Simulation summary

aqueous Ge(OH)3-NHGeH3, before any attack on the bond shown by the dash
functional: ωB97M-V/SMD//B3LYP-D4
Ge-N Wiberg bond order (bond to the leaving group): 0.89
intrinsic atomic orbital charge on the central Ge: 1.73 e
intrinsic atomic orbital charge on the leaving N: -1.09 e
HOMO energy: -9.652 eV
LUMO energy (may be a diffuse state): 0.614 eV

second transition state in the aqueous cleavage of the Ge-N bond of Ge(OH)3-NHGe(OH)3 (a cluster model of the oxidised surface of a nitride of Ge) by HF2⁻, 3 further explicit waters, etchant at 1 mol/L, associative path; at this point: H transfer
functional: ωB97M-V/SMD//B3LYP-D4
Ge-N Wiberg bond order (bond to the leaving group): 0.65
intrinsic atomic orbital charge on the central Ge: 1.72 e
intrinsic atomic orbital charge on the leaving N: -1.01 e